Formula & Space group & Functional & Result & experiment \\
\hline
KBiO$_3$ & No. 165 & HSE06 hybrid DFT & computed band gap 2.79 eV & KBiO3 (phase not stated): band gap 2.04 eV \\
FeTaO$_4$ & No. 51 & r2SCAN+U & net moment 0.00 μB/atom & - \\